We ran HSE03 on the ZnIrLa (010) surface in Pnma (8.3 Å thick film) (remark: doubtful: it includes the strain energy of another functional's geometry) and found that its surface energy γ is 1.11 J/m².
We ran TM on the Al2GaN3 (100) surface in I-4m2 (4.7 Å thick film) (remark: doubtful: it includes the strain energy of another functional's geometry) and found that its surface energy γ is 2.47 J/m².